With HSE06 with spin–orbit coupling, we obtain for electrons in TaS5 (space group P21/m) a thermoelectric power at room temperature and a carrier density of 1e+20 cm⁻³ of -6 μV/K and a thermoelectric power at room temperature and a carrier density of 1e+21 cm⁻³ of -3 μV/K.
With r2SCAN+U, we obtain for Ti3TaO8 (space group P1) a titanium 3d occupation number per atom of 1.9, an occupied Ti 3d band center relative to the valence band maximum of -5.05 eV, a tantalum 5d occupation number per atom of 2.3, an occupied Ta 5d band center relative to the valence band maximum of -6.32 eV, an oxygen 2p occupation number per atom of 4.9 and an occupied O 2p band center relative to the valence band maximum of -4.93 eV.
With r2SCAN with HSE06 band edges, we obtain for antisite Ba on the Y sublattice (Ba(Y)) in double perovskite Ba2YSbO6 (Δμ at the growth limit of lowest defect ΔHf) (remark: further charges may be stable) a formation energy with the Fermi level at midgap of 0.34 eV.
With r2SCAN with HSE06 band edges, we obtain for a K atom occupying a Ba lattice site (K(Ba)) in Ba2MgMoO6 (space group Fm-3m) (Δμ at the growth limit of lowest defect ΔHf) a formation energy at the VBM for charge state -1 of 2.66 eV.